Within HSE06-D3(BJ)//r2SCAN+rVV10, the reaction O-H* + SiH(NMe2)3 → O-SiH(NMe2)2* + HNMe2 (SiH(NMe2)3 = tris(dimethylamino)silane) at a full inhibitor layer of (dimethylamino)trimethylsilane (bound by SiMe3(NMe2) + H* → SiC3H9* + C2H7N; 2.8 per nm²), less one molecule per cell, on a-SiO2 with an OH site density of 4.1 sites/nm² (surface cell area 1.45 nm²) (remark: not checked against measurements; one patch of a glass that a learned potential made; the slab has a lower form) is found to have a reaction energy to the fully separated products, referenced to the separated reactants of -0.93 eV.
3C-SiC (F-43m) at a substitutional N doping level of 4.5×10²⁰/cm³ (0.926% of Si sites) (non-SOC calculation, ordered array of charge-neutral dopants, undoped r2SCAN cell parameters, dopant point group 3m) was studied in TASK on r2SCAN geometries (remark: not checked against measurements), where its calculated mean energy of the minority-spin in-gap impurity band above the valence band maximum equals 0.42 eV, its calculated bottom of the in-gap minority-spin impurity band, measured from the valence band maximum equals 0.37 eV, its calculated top of the minority-spin in-gap impurity band relative to the VBM equals 0.48 eV, its minority-spin (↓) in-gap IB filling equals 100 %, its N contribution to the minority-spin impurity band in the band gap equals 20 % and its weight on the first coordination shell of N of the minority-spin impurity band (IB) within the bandgap equals 24 %.
Within r2SCAN, In on Si's site in diamond cubic Si (space group Fd-3m) (in its lowest form at each charge) is found to have a lowest principal elastic dipole moment at charge 0 (positive sign: defect expands the lattice) of 2.1 eV, a second-largest principal component of the elastic dipole tensor for charge state 0 (positive if the defect expands the lattice) of 9.6 eV and a P1 in the 0 charge state (elastic dipole principal values ordered P1 ≥ P2 ≥ P3, positive for dilatation of the crystal) of 9.6 eV.
P(O) in m-hafnium oxide (O site with 3 Hf ligands, mean bond length 2.08 Å, net spin moment 1 μB when the charge is 0 and 0 μB when it is -1) was studied in DD-r2SCAN (remark: one charge is never the lowest (negative U); such values missed their lab check), where its E_rel (q = 0, from the q = -1 geometry) equals 0.95 eV, its S (q = 0, from the q = -1 geometry) equals 23, its accepting-mode phonon energy ħΩ for charge state 0, along the 0/-1 configuration coordinate equals 34 meV, its E_rel (q = -1, from the q = 0 geometry) equals 0.99 eV, its S (q = -1, from the q = 0 geometry) equals 23 and its accepting-mode phonon energy ħΩ for charge state -1, along the 0/-1 configuration coordinate equals 36 meV.
the Σ37 (610)[001] symmetric tilt grain boundary in rock-salt TiN was studied in PBEsol (remark: not checked against measurements; the work of separation may be too high; may not be converged), where its work of separation of the interface equals 1.43 J m⁻².
Within r2SCAN+rVV10, the reaction [C4H9S]* + Ru(C6H6)(chd) → [C4H9S]Ru(C6H6)* + chd (Ru(C6H6)(chd) = (benzene)(1,3-cyclohexadiene)ruthenium) at a full inhibitor layer of butanethiol (bound by BuSH → C4H9S* + ½ H2; 5.7 per nm²), less one molecule per cell, on bare Ru(0001) (1.57 nm² cell) (remark: not checked against measurements; from a constrained structure, not a true saddle) is found to have an apparent activation energy relative to the separated reactants of 3.35 eV and an activation energy from the adsorbed state of 4.01 eV.
Interstitial Ta in Ta2Si (space group I4/mcm) (having pushed one Si off its site) was studied in RPBE + dilute-defect thermodynamics (remark: not checked against measurements), where its effective defect formation energy in the stoichiometric compound at low temperature equals 7.15 eV.
Within RPBE//rev-vdW-DF2, BH2 adsorbed on Mo(110) precovered with 10.7 F per nm² (1.12 nm² cell) (remark: the same calculation in rev-vdW-DF2 missed its lab check on clean surfaces; the layer rearranges into a higher form than its reference, and a lower one may exist; the layer has a lower arrangement that the search missed) is found to have a formation energy with BH3(g) and H2(g) as reference states of -1.90 eV and an E_ads − E_ads(clean surface), positive if weaker of 0.16 eV.
Within LAK on r2SCAN geometries, an O atom (neighbours Ga at 1.91 Å (which has 4 O), Ga at 1.98 Å (4 O), Zn at 2.15 Å (4 O), In at 2.20 Å (5 O); 3.62 Å from the defect) at an O vacancy holding one H (charge +1; as H on metal; the missing O was bonded to 1 In, 1 Ga and 2 Zn; nearest metals Ga at 1.9 Å, Zn at 2.3 Å, Zn at 2.4 Å, In at 2.5 Å and Zn at 3.2 Å) in InGaZnO4 (amorphous) (remark: such values missed their lab check; a learned potential made the glass) is found to have a C_Q(¹⁷O) of -2.80 MHz and a quadrupole asymmetry parameter η of 0.89.
the reaction of [Cu(H2O)4]⁺ with NH2OH in water to give [Cu(NH2OH)(H2O)3]⁺ and H2O (ligand, in any protonation state: hydroxylamine) was studied in ωB97M-V/SMD//B3LYP-D4 with no outer waters (remark: this method missed its lab check; the method's mean absolute error on like measurements is 8.1 log units), where its log10 of the stability constant at 25 °C equals 4.6 and its standard-state reaction Gibbs free energy (25 °C) equals -26.1 kJ mol⁻¹.
a shorted capacitor of wurtzite AlN (0001) between NiO2-ended LaNiO3(001) electrodes (8 cation planes thick, cubic perovskite LaNiO3 strained to fit the film, single domain) was studied in PBEsol on r2SCAN+rVV10 geometries (remark: the same calculation in HSE06 missed its lab check; an electrode reconstructed; an interface reacted; sensitive to spin), where its electron barrier Φe at the interface with negative bound polarization charge equals 2.81 eV, its electron Schottky barrier height with polarization pointing toward the interface equals 2.97 eV, its p-type SBH (polarization away from the interface) equals 1.41 eV and its hole SBH at the interface on the head side of the polarization vector equals 1.25 eV.
Within r2SCAN, a Zn atom (bonded to 4 O; 3.67 Å from the defect) at an O vacancy (charge 0; the missing O was bonded to 2 Ga and 1 Zn; nearest metals Ga at 1.5 Å, Ga at 1.6 Å, Zn at 2.1 Å, Zn at 3.4 Å and Ga at 3.5 Å) in amorphous 1:2:1 indium-gallium-zinc oxide (remark: not checked against measurements; a learned potential made the glass; with the core hole its sign may differ) is found to have an initial-state chemical shift of the Zn 1s binding energy from its mean in the defect-free film of 0.42 eV and an initial-state Zn 1s core-level shift (CLS) from the same atom's binding energy in the pristine structure of -0.03 eV.
Within r2SCAN + transition-state theory with r2SCAN vibrations, Al8Mo3 (space group C2/m, no. 12) (stoichiometric composition, β = 101°) (remark: this method missed its lab check on diffusion in compounds; a lower path may exist) is found to have a diffusion activation energy Q in the b direction at 300 °C for net transport of entire formula units (not tracer diffusion) of 4.54 eV, a common logarithm of the b-axis net-transport diffusivity (not the tracer value) of whole formula units in cm²/s at 100 °C of -62.4, a common logarithm of the b-axis net-transport diffusivity (not the tracer value) of whole formula units in cm²/s at 300 °C of -41.0, a common logarithm of the b-axis net-transport diffusivity (not the tracer value) of whole formula units in cm²/s at 400 °C of -35.1, an Arrhenius prefactor for net mass transport of formula units along [010], non-tracer diffusivity of 0.09 cm²/s and an activation volume of the effective mass-transport diffusion coefficient of complete formula units, non-tracer, ∥ b of 1.30 atomic volumes.
Within r2SCAN, the 90-degree Shockley partial in aluminum arsenide (AlAs) (space group F-43m, no. 216) (Burgers vector 1/6⟨112⟩, line along ⟨110⟩, glide plane (111), core structure: glide set, with the single-period reconstruction, dipole array with cores 20 Å apart) (remark: not checked against measurements; the cell has little or no gap, so it may not be converged) is found to have a θ_min at the As core of 89 deg and a largest bond angle in the As core of 139 deg.
substitutional B at a lattice site 0.7 Å below the stepped Rh(211) surface (optimized geometry has B off its nominal site) was studied in BEEF-vdW on rescaled rev-vdW-DF2 geometries (remark: the same calculation in rev-vdW-DF2 missed its lab check on pure metals; metastable, as a structure with a displaced host atom lies lower), where its formation energy of substitutional B at the Rh site relative to BH3(g) − 3/2 H2(g) and Rh(s) equals -0.69 eV and its energy of the impurity at this site relative to the same kind of site 4.5 Å deep (negative means more stable here) equals -0.96 eV.
Within HSE06, As(In) in bixbyite indium oxide (space group Ia-3, no. 206) (In site with S6 symmetry, charge state +2) is found to have a smallest eigenvalue of the on-site force-constant matrix of As of 24.9 eV/Å², an intermediate principal value of the onsite force-constant tensor Φii of the arsenic atom of 30.3 eV/Å² and an on-site spring constant k_max of arsenic in the direction of greatest stiffness of 30.3 eV/Å².